{"formula": "clean Y2O3(111) slab with the bixbyite structure", "case": "ligand transfer O* + CCl4 → O-CCl3* + Cl*, which hands Cl to a top Y atom (originally bonded to 5 O), A = 1.94 nm² per surface cell", "xc": "r2SCAN+rVV10", "zero-point energy correction to the activation barrier, relative to the adsorbed state [eV]": -0.02, "ZPE correction to E_TS (referenced to separated reactants) [eV]": 0.00, "zero-point vibrational energy correction to the adsorption energy before reaction [eV]": 0.02}
{"formula": "(101) surface of α-cristobalite SiO2 with a single-silanol density of 4.9 nm⁻²", "case": "etch step (*NH)2(*O)SiF + HF(g) + HF(g) → (*NH)2SiF2 + *OH + HF(g) (HF breaking the Si-O back bond, with a second HF as the proton's relay; NH in place of two of the site's O neighbours), 1.63 nm² slab model", "xc": "r2SCAN+rVV10", "remark": "the saddle covers only a later part of the step", "ΔZPE‡ (relative to the adsorbed state) [eV]": -0.01, "zero-point vibrational energy (ZPVE) contribution to the transition state energy relative to isolated reactants [eV]": 0.15}
{"formula": "Ge(001)-(2×1) with all other surface sites capped by H", "case": "reaction SnCl2(g) → SnCl2* (addition to dangling bonds; the Sn atom bridges the two sites) at the two atoms of one dimer (bare Ge and bare Ge), lateral cell area of 2.56 nm²", "xc": "r2SCAN+rVV10", "ΔZPE‡ (transition state minus adsorbed state) [eV]": -0.02, "zero-point vibrational energy (ZPVE) correction to the TS energy, relative to the separated reactants [eV]": 0.01, "ΔZPE of reaction (separated reactants → product) [eV]": 0.03}
{"formula": "pristine (0001) facet of β-phase Si3N4", "case": "etch step PF3(g) → F (on 1 Si) + PF2 (on 1 N and 1 Si) (PF3 breaking its P-F bond), 1.50 nm² slab model", "xc": "r2SCAN+rVV10", "remark": "the path starts from an adduct; the saddle covers only a later part of the step; the surface is metastable, as it has a lower form", "ΔZPE‡ (relative to the adsorbed state) [eV]": 0.00}
{"formula": "Ta(110) whose terrace holds 3.3 Cl atoms per nm²", "case": "etch step *TaCl2 + *Cl → TaCl3(g) (the Ta is an adatom, and takes Cl from the terrace), A = 1.23 nm² per surface cell", "xc": "r2SCAN+rVV10", "remark": "other bonds change too", "ZPE(TS) − ZPE(IS) [eV]": -0.02, "ZPVE correction to the reaction energy to the isolated products [eV]": -0.04}
{"formula": "Si(001)-(2×1):H surface with SB steps of the nonrebonded type, bare only at the reaction site", "case": "reaction SiCl3* + H* → SiCl2* + HCl(g) (elimination from an adsorbed fragment; the group's Cl leaves with the other site's H) at two neighbouring atoms of a step's edge (Si-SiCl3 and Si-H), lateral cell area of 4.73 nm²", "xc": "r2SCAN+rVV10", "E_ZPE(TS) − E_ZPE(initial state) [eV]": -0.15}
{"formula": "clean InAs(110)", "case": "reaction GeH4(g) → GeH3* + H* (dissociative adsorption; GeH3 goes to the In atom and H to the As atom) at two bonded surface atoms (bare In and bare As), 1.57 nm² cell", "xc": "r2SCAN+rVV10", "ΔZPE‡ (transition state minus adsorbed state) [eV]": -0.10, "zero-point vibrational energy (ZPVE) correction to the TS energy, relative to the separated reactants [eV]": -0.08, "ΔE_ZPE of adsorption, prior to reaction [eV]": 0.02, "ΔZPE of reaction (separated reactants → product) [eV]": 0.01}